DFT results

| Formula | Space group | Case | Theory | Result |
|---|---|---|---|---|
| trigonal ZnMg2P2 | P3m1 | - | r²SCANh | low-frequency dielectric constant 23.2 |
| Cu3Co4AuO8 | P-6m2 | temperature: 300 | Boltzmann equation in r²SCAN+U | average lattice thermal conductivity at 300 K (r2SCAN+U) 73.1 W/m·K; lowest directional κL at 300 K (r2SCAN+U, phonon BTE) 41.40 W/m·K; κL,max/κL,min at 300 K from the r²SCAN+U phonon BTE 2.15; average phonon linewidth-to-frequency ratio at 300 K from the Boltzmann transport equation with r2SCAN+U 1.14 %; coherence fraction κC/κL at 300 K (r2SCAN+U, BTE) 0.29 % |
| orthorhombic NiMn2Ti3Sb3 | Imm2 | - | r2SCAN | enthalpy of formation -0.43 eV per atom |
| trigonal Re3H | P-3m1 | - | r²SCAN, with independent particles | k (film, λ = 365 nm) 3.49; real part of the film's complex refractive index at 365 nm 4.21 |
| rhombohedral SrB2O4 | R-3c | - | r²SCAN+rVV10 | theoretical density 3.39 g/cc; energy above the convex hull of competing phases 36 meV atom⁻¹; E_coh 6.60 eV per atom |
| CsIn5(TeO3)4Br8 | P1 | - | r²SCAN+rVV10 | enthalpy of formation -1.35 eV per atom |
| rhombohedral BiDyO3 | R-3 | - | a learned potential, on a structure that the potential relaxed and DFT didn't | MLIP-relaxed volume (no DFT relaxation) 16.88 Å³ per atom; energy of formation ΔEf from a machine-learned interatomic potential at the geometry optimized with that potential rather than DFT -2.458 eV per atom; machine-learned force field energy above the hull of competing phases (MLFF-optimised geometry, not optimised by DFT) 79 meV atom⁻¹ |
| tetragonal InFe | P4/mmm | - | r2SCAN | shear elastic modulus 55 GPa; Young modulus 140 GPa |
| tetragonal ordered CdSe0.25S0.75 | I-42m | - | HSE06 | calculated band gap 1.93 eV |
| monoclinic Bi2AlCs3 | P2_1/c | - | r²SCAN+rVV10 | a-axis lattice thermal conductivity at 300 K (r2SCAN, phonon BTE) 0.19 W/m·K; lattice thermal conductivity along the b axis at 300 K (BTE, r2SCAN) 0.16 W/m·K; c-axis κ_lat at 300 K from first-principles Boltzmann transport (r²SCAN) 0.16 W/m·K; r2SCAN BTE mean free path Λ50 at 50% thermal conductivity accumulation at 300 K 7.0 nm; lattice contribution to the thermal conductivity at 300 K (directional average, single isotope per element, r2SCAN + BTE) 0.17 W/m·K; proportion of heat-carrying phonon scattering due to four-phonon interactions in an r2SCAN BTE calculation at 300 K 15.9 % |
| trigonal TaZrLaO6 | P312 | - | PBE0 | calculated minimum direct energy gap 6.71 eV; calculated Eg^SOC 6.65 eV; theoretical density 6.51 g/cc; energy above the convex hull of competing phases 41 meV atom⁻¹ |
| rhombohedral GaGeSe | R-3m | - | r²SCAN+D4 | calculated Kane energy parameter of the lowest vertical band-to-band transition 2.86 eV |